First-principles data

HISS predicts that TiNbC in R3̄m has a calculated electronic band gap of 0.00 eV.

DD-PBE0 predicts that NaBeP in P4/nmm has a calculated electronic band gap of 2.35 eV.

TPSSh predicts that TlGaSSe in P6₃mc ((0001) in-plane biaxial strain of +1.2%) (remark: doubtful) has a calculated electronic band gap of 0.22 eV.

PBE0 predicts that cubic GaSb has a calculated electronic band gap of 1.46 eV. As measured, it has a band gap of 0.68 eV (zinc-blende, direct).

PBEsol+DMFT predicts that Ti6PtAl in Pm-3 has a calculated electronic band gap of 0.00 eV.

HISS gives BeCd₄Se₅ in I4̄ a calculated electronic band gap of 2.32 eV.

optB86b-vdW predicts that CoAsO₄ in C2/m has a calculated electronic band gap of 1.17 eV.

RS-DDH gives BaSrZnTeO₆ in Cm a calculated electronic band gap of 3.59 eV.

CAM-B3LYP gives MgZrIrIn in F-43m a calculated electronic band gap of 3.33 eV.

HSE06 gives MgZn3S2Se2 in R3m (-1% uniaxial strain along [0001]) a calculated electronic band gap of 2.69 eV.

r2SCAN+SOC gives zinc-blende GaAs in F4̄3m a calculated electronic band gap of 0.86 eV. As measured, it has a band gap of 1.35 eV (direct).

r2SCANh gives geikielite (MgTiO₃) in R3̄ a calculated electronic band gap of 4.97 eV. Measurements on it find a band gap of 3.7 eV (298 K).